1. Ni₃Al₂AgCu₉ (Cm): HISS (remark: doubtful: it includes the strain energy of another functional's geometry) ΔH_mix relative to NiAgCu₃ (R3m) and NiAlCu₃ (R3m) 37.48 meV/atom